Simulation summary

AlMo4Nb5 [P4/mmm] was studied in r2SCAN+SOC, where its theoretical band gap equals 0.00 eV.

Within HSE06 hybrid DFT, As2FeP2Si4 [P1] is found to have a theoretical band gap of 1.77 eV.

A 2D sheet of Hf4Se10Zr [C2/m] (1L) was studied in DFT-LDA, where its theoretical band gap equals 0.44 eV.

VCoSi [R-3m] was studied in HISS, where its theoretical band gap equals 0.64 eV.